Computed values

1. freestanding Hf0.5Zr0.5O2 membrane with (-111) faces and 6 cation layers, derived from the monoclinic P21/c polymorph, Hf and Zr in alternate planes, with 2 H2O taken up on each face, doped with 1 Ge for Hf per 44 Å² cell, dopants in the middle layers: r2SCAN+rVV10 (remark: not checked against measurements) Ge doping energy ΔE with uptake of GeO2 (rutile) and release of HfO2 (monoclinic) 1.150 eV per Ge
2. a free-standing (101) film of 6 cation layers cut from tetragonal (P42/nmc) ZrO2, indexed on a 3.6 × 3.6 × 5.2 Å cell, with 2 H2O taken up on each face, doped with 1 Ge for Zr per 45 Å² cell, dopants in the second cation layer: r2SCAN+rVV10 (remark: not checked against measurements) Ge doping energy ΔE with uptake of GeO2 (rutile) and release of ZrO2 (monoclinic) 0.104 eV per Ge